DFT results

compound & space group & case & functional & remark & γ$_{surf}$ [J/m^2] & measured \\
\hline
monoclinic magnesium tungstate & - & (010) facet, 5.8-Å-thick slab & MACE-MPA-0 (machine-learned potential) & - & 0.6 & - \\
AuAlTe2 & R3m & (11-20) surface, 4.5 Å film & revPBE+D3(BJ) & doubtful: it includes the strain energy of another functional's geometry & 0.3 & - \\
(010)-oriented ordered Ba$_{3}$Si$_{0.5}$Ge$_{0.5}$I$_{2}$ surface & Fdd2 & d$_{slab}$ = 10.7 Å & SevenNet-0 (machine-learned potential) & - & 0.2 & - \\
pyrite-type platinum diphosphide & - & (001) facet, 11.4-Å-thick slab & GGA-PBEsol & - & 1.7 & - \\
MnP-type SnPd & - & (010) facet, 4.0-Å-thick slab & LDA & doubtful: it includes the strain energy of another functional's geometry & 1.3 & - \\
Ni$_4$MoTi & C2/m & (110) facet, 10.1-Å-thick slab & r²SCAN & doubtful: it includes the strain energy of another functional's geometry & 2.8 & - \\
MoTiN$_2$ & P$\bar{3}$m1 & (10$\bar{1}$0) facet, 9.8-Å-thick slab & SevenNet-0 (machine-learned potential) & - & 1.1 & - \\
PdCoFe & I4mm & (110) facet, 3.9-Å-thick slab & EAM (force field) & - & 1.8 & - \\
Al$_2$Ga & C2/m & (100) facet, 14.0-Å-thick slab & GGA-PBEsol & - & 0.7 & - \\
SnSeTe & P3m1 & (11$\bar{2}$0) facet, 10.3-Å-thick slab & GGA-PBEsol & - & 0.4 & - \\
cadmium telluride (CdTe) & - & (110) facet, 11.4-Å-thick slab & r²SCAN & doubtful: it includes the strain energy of another functional's geometry & 0.3 & - \\
AuScGe & P6$_3$mc & (11$\bar{2}$0) facet, 8.7-Å-thick slab & r²SCAN & doubtful: it includes the strain energy of another functional's geometry & 1.4 & - \\
MnNb & R$\bar{3}$m & (10$\bar{1}$0) facet, 6.0-Å-thick slab & LDA & doubtful: it includes the strain energy of another functional's geometry & 2.5 & - \\
LiNbS3 & R-3 & (11-20) surface, 12.3 Å film & LDA & doubtful: it includes the strain energy of another functional's geometry & 0.5 & - \\
gallium arsenide (GaAs) & - & (110) facet, 10.0-Å-thick slab & LDA & - & 0.8 & surface energy = 0.86 J/m² (zinc-blende, (110) face) \\
Ti$_2$Ag$_2$SiGe & Pmn2$_1$ & (100) facet, 5.7-Å-thick slab & r²SCAN & - & 1.6 & - \\
wurtzite ZnTe & P63mc & (10-10) surface, 3.7 Å film & PBE+D3(BJ) & doubtful: it includes the strain energy of another functional's geometry & 0.4 & ZnTe (F-43m): surface energy = 0.56 J/m² ((110) face, fracture energy, fracture experiments) \\
potassium tetrafluoroaluminate (KAlF$_4$) & I$\bar{4}$m2 & (100) facet, 11.0-Å-thick slab & r2SCAN+rVV10 & - & 0.3 & - \\
GaAlSb2 & Cm & (010) surface, 5.6 Å film & WC & doubtful: it includes the strain energy of another functional's geometry & 0.3 & - \\
AlCu & P-6m2 & (11-20) surface, 7.0 Å film & PET-MAD-S 1.6 (machine-learned potential) & - & 1.4 & - \\
LiInO & P4/mmm & (110) facet, 4.3-Å-thick slab & GGA-PBE & - & 0.4 & - \\
ordered In$_{0.5}$Al$_{0.5}$N & R3m & (11$\bar{2}$0) facet, 8.3-Å-thick slab & PET-OMAD-S (machine-learned potential) & - & 1.5 & - \\
silver (Ag) & - & (001) facet, 8.1-Å-thick slab & CHGNet 0.3.0 (machine-learned potential) & - & 0.6 & Ag (Fm-3m): mean surface energy = 1.14 J/m² (crystal-vapor) \\
iron monoboride (FeB) & Pnma & (001) facet, 4.0-Å-thick slab & PET-OMat-S (machine-learned potential) & - & 2.8 & - \\
calcium magnesium silicide (CaMgSi) & Pnma & (001) facet, 8.2-Å-thick slab & GGA-PBEsol & - & 0.9 & - \\
niobium phosphide (NbP) & I4$_1$md & (110) facet, 7.0-Å-thick slab & GGA-PBEsol & - & 2.5 & - \\
zinc orthostannate (Zn$_2$SnO$_4$) & Pbam & (010) facet, 14.6-Å-thick slab & SevenNet-l3i5 (machine-learned potential) & - & 0.4 & - \\
Ti$_2$HfN$_3$ & Immm & (001) facet, 9.3-Å-thick slab & RPBE & doubtful: it includes the strain energy of another functional's geometry & 2.5 & - \\
NiLaBP & P4/nmm & (100) facet, 10.1-Å-thick slab & MACE-MPA-0 (machine-learned potential) & - & 1.0 & - \\
ZnHgCdSe$_3$ & P3m1 & (11$\bar{2}$0) facet, 4.2-Å-thick slab & GGA-PBEsol & - & 0.2 & - \\
Sn$_2$Ag$_2$Sr & I4/mmm & (100) facet, 6.9-Å-thick slab & SevenNet-0 (machine-learned potential) & - & 0.5 & - \\
hexagonal lithium antimonide & - & (0001) facet, 16.7-Å-thick slab & PW91 & doubtful: it includes the strain energy of another functional's geometry & 0.4 & - \\